DFT results

Task: estimate the PBE+D3 result for sphalerite-type CdTe.
Answer: hole conductivity effective mass (directional harmonic mean) 0.166 m_e
As measured, CdTe (F-43m) has a hole mass of 0.66 m_e (zincblende).

Q: What does DFT-PBEsol give for tetragonal HfGeO$_4$ (space group I4$_1$md, No. 109)?
A: The hole conductivity effective mass (directional harmonic mean) is 1.702 m_e, the Hill shear modulus is 103.0 GPa, the E$_{Hill}$ is 266.9 GPa, the highest zone-center phonon frequency of the computed cell is 831.1 1/cm, the energy of mixing ΔE$_{mix}$ (reference states: GeO$_2$ and HfO$_2$, both in space group P42/mnm) is 84.81 meV per atom and the Hill-averaged Poisson ratio is 0.296.

Task: estimate the PBEsol+D3(BJ) result for tetragonal AgGaTe$_2$ (space group I$\bar{4}$2d, No. 122).
Answer: hole conductivity effective mass (directional harmonic mean) 0.098 m_e

Q: What does DFT (LDA) give for tetragonal ordered In$_{0.25}$Ga$_{0.5}$Al$_{0.25}$As (space group P$\bar{4}$m2, No. 115)?
A: The hole conductivity effective mass (directional harmonic mean) is 0.080 m_e.

Task: estimate the PBE+D3(BJ) result for rock-salt AgCl (space group Fm-3m) (at 4 GPa).
Answer: hole conductivity effective mass (directional harmonic mean) 0.637 m_e

Q: What does DFT-r2SCAN give for 2H-AgGaO2 (space group P63/mmc) (remark: doubtful)?
A: The hole conductivity effective mass (directional harmonic mean) is 1.330 m_e.

Task: estimate the DFT-r2SCAN result for vacancy-ordered double perovskite Cs$_2$SnCl$_6$ (space group Fm$\bar{3}$m, No. 225) (ε$_{biax}$ = -0.5% in the (001) plane) (remark: doubtful).
Answer: hole conductivity effective mass (directional harmonic mean) 1.848 m_e

Task: estimate the PW91 result for Li2CN2 (space group I4/mmm).
Answer: hole conductivity effective mass (directional harmonic mean) 1.142 m_e

Task: estimate the MS2 result for tetragonal ordered Sc$_{0.5}$In$_{0.5}$N (space group P4/mmm, No. 123) (remark: doubtful).
Answer: hole conductivity effective mass (directional harmonic mean) 0.575 m_e

Q: What does DFT-PBEsol give for trigonal MgCd$_2$Te$_3$ (space group P3m1, No. 156)?
A: The hole conductivity effective mass (directional harmonic mean) is 0.213 m_e, the Hill shear modulus is 13.26 GPa, the E$_{Hill}$ is 35.80 GPa, the single-crystal elastic constant C11 is 61.64 GPa and the single-crystal elastic constant C12 is 31.37 GPa.

Task: estimate the DFT (LDA) result for cubic NaSbF$_6$ (space group Fm$\bar{3}$m, No. 225) (ε_[111] = +1.5%, uniaxial) (remark: doubtful).
Answer: hole conductivity effective mass (directional harmonic mean) 4.229 m_e

Task: estimate the DFT-r2SCAN result for RbLuS2 (space group R-3m) (on the lattice of KLuS2).
Answer: hole conductivity effective mass (directional harmonic mean) 0.510 m_e

Task: estimate the DFT-PBE result for monoclinic NaLi$_2$Co$_3$O$_6$ (space group C2/m, No. 12) (remark: doubtful).
Answer: hole conductivity effective mass (directional harmonic mean) 4.909 m_e

Task: estimate the DFT-PBEsol result for PbAs2O6 (space group P-31m) (on the lattice of PbSb2O6).
Answer: hole conductivity effective mass (directional harmonic mean) 0.734 m_e

Task: estimate the PBE+D3(BJ) result for CuAu-ordered In$_{0.5}$Ga$_{0.5}$P.
Answer: hole conductivity effective mass (directional harmonic mean) 0.171 m_e

Task: estimate the MS2 result for cubic Na$_4$H$_3$I (space group Pm$\bar{3}$m, No. 221).
Answer: hole conductivity effective mass (directional harmonic mean) 1.391 m_e